r²SCAN+rVV10 run on PON3H6 (P21/c) finished: average electron effective mass = 0.52 m0
DFT (r2SCAN) run on BaSrPdSi3 (Fmmm) finished: spectral reflectance R(λ) at 450 nm = 36 %, spectral reflectance R(λ) at 550 nm = 32 %, spectral reflectance R(λ) at 633 nm = 37 %, spectral reflectance R(λ) at 650 nm = 39 %
DFT (r2SCAN) run on Ca2InAl (P4/mmm) finished: L* (CIELAB colour) = 80, a* = 8, CIELAB b* = -5, C* value in CIELAB color space = 9
hybrid DFT (HSE06) run on C27H28AsI2PPd (P1) finished: computed minimum vertical gap between the valence and conduction bands = 2.95 eV, computed band gap in the presence of spin-orbit coupling = 2.77 eV, computed SOC-corrected minimum direct gap = 2.83 eV
DFT (r2SCAN) run on Y8CP3Se3 (R-3m) finished: 4d-projected electron count per Y site in the occupied bands = 2.0, 2p-projected electron count per C site in the occupied bands = 3.4, occupied C 2p band centre relative to E_F = -2.22 eV, 3p-projected electron count per P site in the occupied bands = 3.9, occupied P 3p band centre relative to E_F = -3.23 eV, 4p-projected electron count per Se site in the occupied bands = 4.6
DFT (r2SCAN) run on ZrPt2Au (I4/mmm) finished: avg. Bader vol. (Zr) = 11.9 Å^3, avg. Bader vol. (Pt) = 18.8 Å^3, avg. Bader vol. (Au) = 18.0 Å^3
DFT (r2SCAN) run on BaMgAgAl2 (Imm2) finished: 5p-projected electron count per Ba site in the occupied bands = 6.0, occupied Ba 5p band centre relative to E_F = -13.58 eV, 4d-projected electron count per Ag site in the occupied bands = 9.8, occupied Ag 4d band centre relative to E_F = -5.23 eV, 3p-projected electron count per Al site in the occupied bands = 2.8, occupied Al 3p band centre relative to E_F = -2.09 eV
DFT (r2SCAN) run on Gd2RuOsP2O2 (P-4m2) finished: NN Gd–O separation = 2.28 Å, NN Os–P separation = 2.32 Å, NN Ru–P separation = 2.32 Å